TlBaLaWO6 [F-43m, no. 216] was studied in DFT (r2SCAN), where its average volume per atom equals 16.0 Å^3/atom.

LiAgFe2O4 [P-3m1, no. 164] was studied in r2SCAN+U, where its average volume per atom equals 10.8 Å^3/atom.

K2MgCrF6 [P42/mmc, no. 131] was studied in r2SCAN+U, where its average volume per atom equals 13.6 Å^3/atom.

LiNiCuAl [F-43m, no. 216] was studied in DFT (r2SCAN), where its average volume per atom equals 11.8 Å^3/atom.